DFT results

According to TASK on r²SCAN geometries, B-doped 3C-SiC (F-43m, 7.6×10²⁰ cm⁻³, 1.56% of Si sites substituted) (periodic array of neutral dopants, at the undoped r2SCAN lattice, no spin-orbit coupling) (remark: not checked against measurements) has a ratio of doped to pristine band group velocity at the Fermi level, with supercell folding corrected for of 0.97, a Bloch character of the unfolded band at the Fermi energy of 92 %, a B character of the band at the Fermi surface of 1.3 % and a replaced-atom character of the undoped band at the Fermi surface of 0.4 %.

At the r²SCAN level, N on P's site next to O on P's site in zinc-blende GaP (F-43m) (charge -1) shows a net Bader charge of one phosphorus atom located 4.6 Å from the centre of the defect of -0.77 e, an average Bader charge of 2 P atoms 4.9 Å from the defect center of -0.81 e, a net Bader charge of one phosphorus atom located 5.1 Å from the centre of the defect of -0.81 e, a net Bader charge of one gallium atom located 5.2 Å from the centre of the defect of 0.79 e, a net Bader charge of one gallium atom located 5.3 Å from the centre of the defect of 0.78 e and a net Bader charge of one phosphorus atom located 5.6 Å from the centre of the defect of -0.80 e.

According to DD-PBE0 on HSE06 geometries, a pair made of a S substitutional and a H interstitial in diamond cubic silicon (charge 0, spin 1/2, about C3v symmetry, nucleus: S with 3 Si at 2.33 to 2.34 Å, part of the defect, 2.33 Å from the atom with the most spin) (remark: the cell is far too small for this state) has a ³³S nuclear quadrupole coupling constant of 23.5 MHz and a spin-up minus spin-down electron count in the atom's Voronoi cell of 0.043 electrons.

According to r²SCAN with HSE06 band edges, a Ce-on-Ta substitution in ferroelectric lithium tantalate (R3c) (remark: less sure for a partly filled d or f shell; the host's gap is unsure; not checked against measurements) has a transition level (+1/+3) above Ev of 1.03 eV, a transition level (+1/+3) below Ec of 4.40 eV, a transition level (-1/+1) above Ev of 1.13 eV, a transition level (-1/+1) below Ec of 4.30 eV, a double acceptor level (-2/-1) above Ev of 4.34 eV and a double acceptor level (-2/-1) below Ec of 1.10 eV.

At the PBEsol on r²SCAN geometries level, Zr on Al's site in Mo3Al (Pm-3n) (rich limits set by the pure elements or spontaneous vacancies, ignoring other compounds) (remark: not checked against measurements) shows a solution energy of Zr under Mo-rich conditions, relative to bulk Zr of 1.01 eV and a solution energy of Zr under Al-rich conditions, relative to bulk Zr of 1.97 eV.

According to r²SCAN+rVV10 on rev-vdW-DF2 geometries, an ordered monolayer of the phosphonic acid C6H7O3P (R-PO(OH)2 → RPO3H* + H*, R = phenyl, H* on a surface anion) on (001) face of bare monoclinic ZrO2 (2.48 molecules per nm², 2 per cell) (remark: not checked against measurements; the surface may rebuild to a lower form; protons moved, so the layer isn't quite the equation's product; includes a rearrangement of the surface) has a reaction energy per molecule relative to the uncoated surface and gas-phase molecules (negative = favorable) of -4.32 eV.

At the r²SCAN molecular dynamics level, one impact of a neutral 50 eV Ar atom on bare monoclinic HfO2(-111) slab (incident at 75° from the normal, on a line that passes 0.52 Å from O at the top and 1.84 Å from Hf 0.9 Å below the top, slab at 0 K, depths below the host's highest atom, negative above it) (remark: one trajectory, not a mean) shows a rise in potential energy 25.9 fs into the simulation of -0.05 eV, a rise in potential energy 30.1 fs into the simulation of -0.02 eV, a rise in potential energy 46.9 fs into the simulation of 1.50 eV, a rise in potential energy 57.9 fs into the simulation of 14.16 eV, a rise in potential energy 61.3 fs into the simulation of 15.30 eV and a rise in potential energy 86.9 fs into the simulation of 10.99 eV.

According to r²SCAN, Pt diffusion by exchange with a vacancy in nickel disilicide (Fm-3m) (on Si's site, paired with a vacancy of Si) (remark: this method missed its lab check; a lower, disordered structure isn't counted; may not be converged with the cell's size; an upper bound) has a Q at fixed vacancy concentration of 2.16 eV.

At the r²SCAN+rVV10 level, the etch step (*N)3Si(NH2) + HCl(g) → (*N)2SiCl(NH2) + *NH (HCl breaking the Si-N back bond) on amorphous Si3N4 with 4.3 NH2 and 4.3 NH per nm² (at a site where one Si atom starts bonded to N at 1.73, N at 1.73, N at 1.79, N at 1.79 Å, 1.16 nm² cell) (remark: this method missed its lab check on barriers; a higher saddle may lie on the way; its edge-sharing tetrahedra may be unusually reactive; one patch of a glass that a learned potential made; one site of one small amorphous model; the saddle covers only a later part of the step; the saddle covers only part of the step; the surface is metastable, as it has a lower form) shows a reverse activation barrier, Ea,rev of 0.05 eV.

According to r²SCAN, a free-standing [001] NW (diameter 0.75 nm) of titanium trialuminide (I4/mmm) (D022 structure, 24 atoms per repeat, as Al18Ti6, 300 K, current along the wire) (remark: not checked against measurements; partly reconstructed from the ideal cut; magnetic here, unlike the bulk, perhaps spuriously; gapped, so only thermal carriers conduct and the value is very unsure) has a ballistic conductance Gb of 0.162 G₀, a ballistic conductance per unit cross-sectional area of 0.0287 ×10¹⁵ S/m², an area-normalized ballistic conductance relative to bulk of 0.0573 and a bulk-normalized conductivity (CRTA, same τ as bulk) of 0.0140.

According to PBEsol on HSE06 geometries, a Fe-on-Si substitution in 3C-silicon carbide (F-43m) (3C polytype, charge +1, spin 1/2, about D2d symmetry, nucleus: Si with 4 C at 1.88 to 1.89 Å, 4.36 Å from the atom with the most spin, mean of 2 alike) (remark: the ground state is unsure; may be spin-contaminated; not a gapped ground state in this method; the isotropic part lacks core polarization) has a ²⁹Si Fermi contact term of -0.34 MHz and a b(²⁹Si) (A∥ = a + 2b) of -0.20 MHz.

According to PBEsol (partly with r²SCAN force constants) + T-matrix and Boltzmann transport, a Ti interstitial in zinc blende boron phosphide (charge +1, 3 unpaired electrons, no free-carrier scattering) (remark: the same calculation in r2SCAN missed its lab check on dopants that give free carriers; leaves out scattering by the defect's spin or reorientation) has a 300 K lattice thermal conductivity at a defect density of 1E17 cm-3 of 494 W m-1 K-1, a κph (T = 300 K, n_def = 1 × 10¹⁸ cm⁻³) of 481 W m-1 K-1, a lattice thermal conductivity at 300 K for a defect concentration of 1 × 10¹⁹ cm⁻³ of 392 W m-1 K-1, a lattice thermal conductivity (LTC) with 1 × 10^20 defects/cm^3 at T = 300 K of 191 W m-1 K-1 and a phonon thermal conductivity at 300 K and a defect density of 1 × 10²¹ cm⁻³ of 66.8 W m-1 K-1.

At the harmonic transition-state theory on optB88-vdW//rev-vdW-DF2 level, the surface reaction BH3(ads) + I(ads) → BH2(ads) + HI(ads) on Mo(321) bearing 6.3 preadsorbed I per nm² (1.11 nm² cell) (remark: the same calculation in rev-vdW-DF2 missed its lab check on clean surfaces' barriers; an adsorbed state may be short-lived; the barrier may be too high, as the path starts above the reactants' lowest state; the layer rearranges into a higher form than its reference, and a lower one may exist) shows a log10 of the reverse reaction rate per site in s⁻¹ at unit coverages and 300 °C of 5.4.

According to LAK on r²SCAN geometries, a Ga atom (bonded to 5 O; 3.47 Å from the defect) at an O vacancy holding one H (charge +1; as H on metal; the missing O was bonded to 4 Zn; nearest metals Zn at 1.7 Å, Zn at 1.9 Å, Zn at 2.1 Å, Zn at 2.4 Å and Zn at 3.4 Å) in amorphous Ga-Zn-O with Ga:Zn = 1:2 (remark: such values missed their lab check; a learned potential made the glass) has a quadrupole interaction constant C_Q of the ⁷¹Ga nucleus of 21.3 MHz.

According to r²SCAN+rVV10, a surface Ti atom (bonded to 9 Ti, and to S of the adsorbate; 0.1 Å below the adsorbate-free surface's top heavy atom) beside reacted EtSH (split into C2H5S (on Ti) and H (on Ti)) on bare Ti(0001) (coverage 0.84 per nm²) (remark: other products may be lower) has a shortest Ti–Ti bond length of 2.70 Å, a Ti-Ti bond length (max) of 3.39 Å and a d(Ti–S_ads) of 2.37 Å.

At the rev-vdW-DF2 level, atomic Rh adsorbed on Al/Rh-terminated RhAl(110) precovered with 3.0 Cl per nm² (1.01 nm² cell) shows a closest Rh(ads)–Al(surf) contact of 2.32 Å and a nearest-neighbor distance from adsorbate Rh to surface Rh of 2.72 Å.

At the r²SCAN on HSE06 geometries level, F on O's site next to N on O's site in θ-Al2O3 (C2/m) (charge +1, spin 1/2, on the O site with 3 Al at a mean 1.83 Å and the O site with 3 Al at a mean 1.79 Å, about C1 symmetry, nucleus: Al with 3 O at 1.75 to 1.79 Å and 1 N at 1.83 Å, 1.83 Å from the atom with the most spin) shows a ²⁷Al CQ of 5.11 MHz and a spin-up minus spin-down electron count in the atom's Voronoi cell of 0.002 electrons.

At the BEEF-vdW on rev-vdW-DF2 geometries level, an ordered monolayer of the thiol C11H24OS (R-SH → RS* + H*, R = 11-hydroxyundecyl, H* on a surface anion) on uncoated rutile-phase SnO2(110) (3.11 molecules per nm², 2 per cell) (remark: this kind of calculation missed its lab check; sensitive to the slab's thickness; such changes were mostly too negative) shows a work function shift ΔΦ on coating (vacuum-level step, excluding band bending) of -1.41 eV.

At the harmonic transition-state theory on RPBE//rev-vdW-DF2 level, the SiHCl3* → SiCl3* + H* step on Si-terminated t-MoSi2(112) at a N(CH3)2 precoverage of 4.0 nm⁻² (1.24 nm² cell) (remark: the barrier may be too low, as DFT didn't follow the whole path; may be too fast, as any rise to the separated fragments isn't counted; the reactant is unbound in this method, so this means little) shows a log10 of the forward rate constant in s⁻¹ at 200 °C of -2.1, a log10 of the forward rate constant in s⁻¹ at 300 °C of 0.4 and a log10 of the forward rate constant in s⁻¹ at 400 °C of 2.2.

According to transition-state theory on r²SCAN+rVV10, a single Co atom adsorbed on monolayer 1T-HfSe2 (remark: this method missed its lab check on barriers; may depend on the cell and k-mesh; assumes that the spin changes freely along the path; functionals disagree on its spin) has a hop frequency per pathway in the easiest direction at 25 °C of 0.62 s⁻¹, a hop frequency per pathway in the easiest direction at 100 °C of 240 s⁻¹, a hop frequency per pathway in the easiest direction at 250 °C of 220000 s⁻¹ and a hop frequency per pathway in the easiest direction at 400 °C of 9.4e+06 s⁻¹.

At the PBE0-D4//rev-vdW-DF2 level, solid W(C10H18F4P2)(CO)5 (C10H18F4P2 has SMILES CC(C)(C)P1C(F)(F)P(C(C)(C)C)C1(F)F) (molecular crystal, space group P21/c, 8 formula units per primitive cell) (remark: the same calculation in rev-vdW-DF2 missed its lab check on differences between like compounds) shows an electronic sublimation energy (no vibrational corrections) of 107.7 kJ mol⁻¹, an enthalpy of sublimation at 298 K, estimated as the static sublimation energy minus 2RT of 102.7 kJ mol⁻¹ and a van der Waals (D4) contribution to the static-lattice sublimation energy of 118.9 kJ mol⁻¹.

At the HISS level, Zr on Si's site next to interstitial H in alpha-quartz SiO2 (P3221) (net spin 0 μB at charge +1 and 1 μB at charge 0) (remark: one charge is never the lowest (negative U); from an extrapolated curve; such barriers missed their lab check, and real ones can be far lower) shows a classical electron capture barrier at charge +1 from the configuration coordinate diagram of 0.36 eV.

According to r²SCAN+rVV10, the removal of one surface atom as GeO(g) on Ge(100)-(2×1) + 1 H per dimer atom + 18.8 O/nm² (1.28 nm² cell) (remark: not checked against measurements; a rebuilt layer, which a real surface needn't reach; an upper bound) has a ΔE_rem (minimum over sites found, any ligands supplied by the surface) of 4.02 eV.

At the HSE06 on r²SCAN+rVV10 geometries level, wurtzite-type Al0.75Sc0.25N with magnesium substituted on 8.33% and hafnium on 8.33% of the cation sites (stress-free, one quasi-random Al28Sc12Hf4Mg4N48 cell) (remark: this method missed its lab check) shows a computed electronic band gap (counting any defect levels) of 3.60 eV.